First-principles data

Task: estimate the r2SCAN result for intermetallic Ca4AuSn3(001) surface (space group P4/mmm, tetragonal) (top layer a half-occupied layer of Ca, then Sn, Ca and Au and, on the other side, top layer a half-occupied layer of Ca, then Sn and Ca).
Answer: mean surface energy γ 0.94 J/m2 and average isotropic surface stress (positive = tensile) -0.4 N/m